Simulation summary

Sr2Zr7O16 (R-3) by DFT-r2SCAN -> ΔHf -3.69 eV atom⁻¹
CaAs3 (P-1) by r2SCAN + SOC (remark: The undoped crystal's own electrons and holes change the coefficient by 10 μV/K or more up to 10¹⁹ per cm³ at 300 K, up to 10²⁰ at 600 K and up to 10²⁰ at 900 K, and the second set's often at heavier doping and lower temperature too. Those values, of which some even have their sign reversed, hang on the overlap, and on giving electrons and holes the same relaxation time. r2SCAN can close a real gap) -> thermoelectric power of the undoped crystal at 300 K 8 uV/K, thermoelectric power of the undoped crystal at 600 K -1 uV/K, thermoelectric power of the undoped crystal at 900 K -19 uV/K
Ca10V6O25 (P-6) by DFT-r2SCAN -> n (E ⊥ c) 1.839, nc 1.823
K3VO3S (P21/m), holes by HSE06 + SOC (remark: The holes are so heavy that they may hop rather than move in bands, which the calculation assumes) -> maximum power factor divided by relaxation time at 300 K 5.3 ×10¹⁰ W/(m K² s), maximum power factor divided by relaxation time at 600 K 6.0 ×10¹⁰ W/(m K² s), maximum power factor divided by relaxation time at 900 K 5.8 ×10¹⁰ W/(m K² s)